Computed values

When substitutional Li on the In site in ZnInGaO4 in R3m, rhombohedral is calculated with r²SCAN with HSE06 band edges, the emission FWHM at 300 K for electron capture in charge state -1 is 0.59 eV. When S vacancy in AgAlS2 in P3m1 (site 1c at 2/3 1/3 0.26) is calculated with r²SCAN with HSE06 band edges (remark: further charges may be stable; The perfect crystal gains by a distortion that a defect or a carrier set off in another calculation, so it is probably unstable at 0 K, and these numbers are for the undistorted form), the free-to-bound emission linewidth at 300 K (hole capture in charge state 0) is 0.41 eV.